Simulation summary

With HSE06 hybrid DFT, we obtain for manganese replacing gallium adjacent to scandium replacing gallium (Mn(Ga)–Sc(Ga)) in alpha-GaN (charge -1, spin 5/2, about Cs symmetry, nucleus: Mn with 4 N at 2.06 to 2.08 Å, part of the defect and with the most spin) (remark: transition-metal guests' couplings missed their lab check; the orbital term is left out, and may be large) an A_iso(⁵⁵Mn) of -107 MHz and an axial hyperfine constant b(⁵⁵Mn) (A∥ = A_iso + 2b) of -0.37 MHz.